First-principles data

Formula & Space group & System & Method & Computed smallest direct gap [eV] \\
\hline
SnTiS4 & Imma, #74 & (110) slab, 7.5 Å slab & HSE & 1.445 \\
CdLiRbS2 & C2/m, #12 & (010) slab, 6.3 Å slab & HISS & 2.494 \\
RbC & Pnma, #62 & (010) slab, 4.7 Å slab & HSE & 3.054 \\
IrAsTe & P213, #198 & - & HISS & 2.344 \\
ordered AlP0.25As0.75 & P3m1, #156 & (11-20) slab, 4.0 Å slab & HISS & 3.263 \\
In4AlSb5 & I-4m2 & (100) surface, 9.1 Å film & HISS & 1.536 \\
Cd2HgSe2Te & Cm & (010) surface, 8.8 Å film & HSE & 1.832 \\
Bi4Ga4CdS & R3m, #160 & (010) slab, 4.4 Å slab & HSE & 1.777 \\